Formula; Symmetry; Functional; Remark; Result
MnSTe; No. 216; LAK; doubtful: so small a gap may close between the k-points; calculated band gap 0.04 eV
SrIr4P3; No. 123; HSEsol; -; density of states within about 0.2 eV of the Fermi energy 0.250 states/eV per atom
Pb2HgSSe2; No. 36; r2SCAN meta-GGA; -; mean atomic volume 28.7 Å³/atom
Ni4CuAl3; No. 123; MS-B86bl; doubtful: it includes the strain energy of another functional's geometry; formation energy -0.54 eV atom⁻¹